Simulation summary

With PBEsol, we obtain for Zn3Ta (P-6m2, hexagonal) (lattice fixed to that of TaAu3) a density of states within about 0.2 eV of the Fermi level of 0.547 states/eV per atom, a mean Fermi velocity of 5.091 10⁵ m/s, a Drude plasma energy (mean over directions) of 5.157 eV, a Drude plasma energy (in the basal plane) of 5.753 eV, a Drude plasma energy (along c) of 3.687 eV and a resistivity times mean free path, ρλ (mean over directions) of 11.51 10⁻¹⁶ Ω m².
Calculations on AlNiP (F-43m, cubic) with r2SCAN+rVV10 yield a density of states within about 0.2 eV of the Fermi level of 0.147 states/eV per atom, a Drude plasma energy (mean over directions) of 2.625 eV and a resistivity times mean free path, ρλ (mean over directions) of 37.79 10⁻¹⁶ Ω m².
Calculations on PdSrTe (P-6m2, hexagonal) with vdW-DF3-opt1 yield a density of states within about 0.2 eV of the Fermi level of 0.169 states/eV per atom and a mean Fermi velocity of 3.605 10⁵ m/s.
With LDA+SOC, we obtain for W4Cu3 (P6/mmm) a density of states within about 0.2 eV of the Fermi level of 0.734 states/eV per atom.
With r2SCAN+rVV10, we obtain for RuNi2Cu (P-6m2) a density of states within about 0.2 eV of the Fermi level of 0.991 states/eV per atom, a mean Fermi velocity of 3.451 10⁵ m/s, a Drude plasma energy (mean over directions) of 6.167 eV, a Drude plasma energy (in the basal plane) of 6.270 eV, a Drude plasma energy (along c) of 5.954 eV and a resistivity times mean free path, ρλ (mean over directions) of 6.449 10⁻¹⁶ Ω m².
With r2SCAN, we obtain for Cs2ZnF5 (P4/mmm) (-1% biaxial strain in the (001) plane) (remark: doubtful: the average over energy may be far from the value at the Fermi level itself, and can even change the other way) a density of states within about 0.2 eV of the Fermi level of 0.859 states/eV per atom.
With optB88-vdW, we obtain for AlAgMg (Cmcm, orthorhombic) a density of states within about 0.2 eV of the Fermi level of 0.279 states/eV per atom.
Calculations on Ti2GaN (P63/mmc) (on the lattice of Ti2AlN) with LDA yield a density of states within about 0.2 eV of the Fermi level of 0.399 states/eV per atom.